Calculated properties

crystal & functional & remark & activation enthalpy at 298 K (one step, from separated reactants) [kJ/mol] \\
\hline
gas-phase reaction Ti(OEt)4 + H2S → Ti(OEt)3(SH) + EtOH & r²SCAN-D4//PBE0-D3(BJ) & not checked against measurements; the saddle lies below the separated products; the barrier from the reactants' complex may be much higher & 10.0 \\